Computed values

Crystal, Space group, System, Functional, Result
Sr2Pt3AuGe4, P-4m2, "indium-for-gold substitution, site fraction 1/4", HISS, density of states within about 0.4 eV of the Fermi level 0.318 states/eV per atom
BaCoO3, R-3m, "manganese-for-cobalt substitution (site 1 of 2), site fraction 1/6", DFT-r2SCAN, density of states within about 0.4 eV of the Fermi level 0.232 states/eV per atom; spin polarisation near the Fermi level -83.24 %; net spin moment of the cell 8 μB; largest spin moment on one atom 2.542 μB